First-principles data

crystal, case, theory, remark, result
[Fe(H2O)6]^2+ + C3H4N2 <=> [Fe(C3H4N2)(H2O)5]^2+ + H2O (aqueous), "ligand, in any protonation state: pyrazole", ωB97M-V/C-PCM//B3LYP-D4 with no outer waters, the same calculation in ωB97M-V/SMD missed its lab check, common logarithm of the equilibrium binding constant at 25 °C 2.3
the aqueous equilibrium [Cu(H2O)4]⁺ + C3H3NS ⇌ [Cu(C3H3NS)(H2O)3]⁺ + H2O, "ligand, in any protonation state: thiazole", ωB97M-V/SMD//B3LYP-D4 with 12 explicit outer waters, this method missed its lab check; the method's mean absolute error on like measurements is 1.8 log units, common logarithm of the equilibrium binding constant at 25 °C 5.2; ΔG°_rxn(25 °C) -29.9 kJ mol⁻¹